DFT (r2SCAN) gives a neutral rhodium monovacancy (VRh) in Sr2Rh3Zn (#166) (24-atom cell, chemical potentials of the pure elements) a ΔEf of 1.12 eV.